We ran DFT (LDA) on HfIn₂Sc₄MgO₁₂ [C2] (remark: doubtful: it includes the strain energy of another functional's geometry) and found that its energy relative to the composition-weighted average of MgSc₆HfO₁₂ and MgIn₆HfO₁₂ in their C2 forms is -5.647 meV atom⁻¹.